PET-OMat-S (machine-learned potential) run on Sc3Ru2Cu (space group No. 65) finished: arithmetic mean of the Voigt and Reuss shear moduli = 43.35 GPa, Young's modulus (Voigt–Reuss–Hill average) = 115.9 GPa, ν (Hill average) = 0.336, longitudinal sound velocity vl (polycrystalline) = 5.154 km/s, transverse wave speed cT in a polycrystalline solid = 2.559 km/s, Debye temperature derived from elastic moduli = 334.2 K
r²SCAN run on ordered Mg0.25Cd0.25Zn0.5Te (space group No. 115) finished: effective mass of electrons = 0.13 m0